Within PBEsol, GaAlBi2 (R3m) (remark: doubtful) is found to have a near-Fermi-level density of states (DOS, window half-width ≈ 0.2 eV) of 0.052 states/eV per atom.